First-principles data

Q: What does HSE06 hybrid DFT give for ordered In0.5Ga1.5S3 [P1, No. 1] (remark: doubtful: the cell and its end members may not have kept one structure)?
A: The energy of mixing from Ga2S3 and In2S3 in the Cc structure is 5.658 meV/atom.